crystal  case  functional  remark  result
amorphous InGaZnO4 cooled from the melt at 270 K/ps  Ga atom (bonded to 4 O; 2.83 Å from the defect) at an O vacancy holding one H (charge +1; as H on metal; the missing O was bonded to 2 In and 2 Zn; nearest metals Zn at 1.8 Å, Zn at 1.8 Å, In at 2.6 Å, In at 2.7 Å and Ga at 2.8 Å)  LAK on r2SCAN geometries  such values missed their lab check; a learned potential made the glass  C_Q(⁷¹Ga) -17.0 MHz
a-SiO2 (4.1 OH/nm²)  bis(ethylcyclopentadienyl)ruthenium adsorbed on a full inhibitor layer of HCOOH (bound by HCOOH + OH* → CHO2* + H2O; 4.1 per nm²), less one molecule per cell,, 1.45 nm² of surface per supercell  transition-state theory on rev-vdW-DF2//r2SCAN+rVV10  not checked against measurements; one patch of a glass that a learned potential made; the slab has a lower form; with estimated vibrations  Arrhenius desorption activation energy of the intact molecule at 250 °C 0.64 eV; lg(k_des/s⁻¹), molecular desorption, T = 150 °C 10.6; lg(k_des/s⁻¹), molecular desorption, T = 250 °C 12.1; lg(k_des/s⁻¹), molecular desorption, T = 350 °C 13.1